With r2SCAN on HSE06 geometries, we obtain for an Os substitutional on Al in AlN (charge -1, spin 1, about C3v symmetry, nucleus: Al with 4 N at 1.82 to 1.90 Å, 3.14 Å from the atom with the most spin, mean of 6 alike) a quadrupole coupling eQVzz/h of ²⁷Al of -5.32 MHz and a net spin on the atom (in its Voronoi cell) of 0.028 electrons.
With DD-PBE0 on HSE06 geometries, we obtain for a Mn substitutional on Al in alpha-Al2O3 in R-3c, no. 167 (charge +1, spin 3/2, about C3 symmetry, nucleus: Al with 6 O at 1.85 to 1.96 Å, 3.28 Å from the atom with the most spin, mean of 3 alike) (remark: the sign means little, as η is near 1) a quadrupole coupling eQVzz/h of ²⁷Al of -1.84 MHz.